Calculated properties

Zn7MgO8 [Cm], V(Zn), lattice site 2a (0.09 0 0.67), growth environment most favourable for its incorporation by r²SCAN with HSE06 band edges -> energy of formation for net charge +2 with the electron chemical potential at the VBM 4.07 eV, energy of formation for net charge +1 with the electron chemical potential at the VBM 4.39 eV, energy of formation for net charge -1 with the electron chemical potential at the VBM 5.36 eV, energy of formation for net charge -2 with the electron chemical potential at the VBM 6.92 eV
Al2Ge2O7 [P21/c], (100) surface, ending in O over Al, from the bulk band edges by DFT-r2SCAN -> electron affinity χ 4.72 eV
TiHf3O8 [I-42m], (001)-oriented surface, terminated by 2 O, with 2 Hf beneath, from the bulk band edges by DFT-r2SCAN -> electron affinity χ 4.23 eV
AuPt4Mg5 [P4/mmm], (001)-oriented surface, Mg-terminated, with Pt, Mg, Pt, Mg, Pt, Mg and Pt beneath by DFT-r2SCAN -> WF 3.46 eV
Ca3Ir3Zn [Cmcm], (100) surface, ending in Ca3Ir3Zn over Ca3Ir3Zn by DFT-r2SCAN -> shift of the outer Ca atoms toward the vacuum, relative to the slab midplane 0.05 angstrom, shift of the outer Zn atoms toward the vacuum, relative to the slab midplane -0.10 angstrom
alpha-alumina, Ca(Al)–F(O) by DFT-r2SCAN -> metastable transition level ε(2−/1−) measured from the VBM 6.47 eV
Ga4SnSb2Se [I-42m], Sb on Sn's site, in the growth that favours it most by r²SCAN+rVV10 with HSE06 band edges -> E_form (EF at midgap) 0.17 eV
Rh2O3(II)-type indium oxide, Zr(In) by r²SCAN with HSE06 band edges (remark: Its formation energy is below zero at every Fermi level, so either the crystal takes up this defect in bulk, or a competing phase that would limit it isn't listed) -> transition level ε(0/1+) measured from the VBM 2.46 eV, donor ionization energy (0/1+) 0.01 eV
In2Sr3P4 [Pnnm], (100)-oriented surface, terminated by a half layer of Sr, with In beneath by r²SCAN+rVV10 -> position of filled surface states above the valence band edge 0.17 eV, isotropic surface stress f (tensile positive) 0.4 N/m
Cu2CdSiSe3S [Pmn2_1], random alloy by DFT-r2SCAN -> average volume per atom 21.5 Å3/atom
Nb3Bi7O18 [P1], Cl(O), Wyckoff position 1a (0.12, 0.5, 0.43) by DFT-HSE06 (remark: further charges may be stable) -> transition level ε(0/1+) measured from the VBM 2.88 eV, donor ionization energy (0/1+) 0.38 eV
Sn2Al2Ca2O9 [Pbcn], V(Al) by DFT-HSE06 -> transition level ε(2+/3+) measured from the VBM 1.19 eV, transition level ε(2+/3+) measured down from the CBM 3.64 eV, transition level ε(1+/2+) measured from the VBM 1.20 eV, transition level ε(1+/2+) measured down from the CBM 3.64 eV, transition level ε(0/1+) measured from the VBM 1.84 eV, donor ionization energy (0/1+) 2.99 eV
zinc metaborate [C2/c], (010)-oriented surface, Zn-terminated, with 2 O beneath, from the bulk band edges by DFT-HSE06 -> E_vac − E_VBM 8.03 eV
Ir3RuO8 [Immm], neutral V(Ru), under ruthenium-rich conditions by DFT-r2SCAN -> energy of formation with atoms fixed at their unrelaxed positions 5.61 eV
ZnPt2Nb [P4/mmm], (001)-oriented surface, terminated by a half layer of Zn, with Pt beneath by DFT-r2SCAN -> shift of the outer Zn atoms toward the vacuum, relative to the slab midplane -0.21 angstrom
MgZn2(AsO4)2 [P21/c], As vacancy by r²SCAN with HSE06 band edges -> N_unpaired (q = +3) 0.00, N_unpaired (q = +2) 1, N_unpaired (q = +1) 0.00, N_unpaired (q = 0) 1, N_unpaired (q = -1) 0.00, N_unpaired (q = -2) 1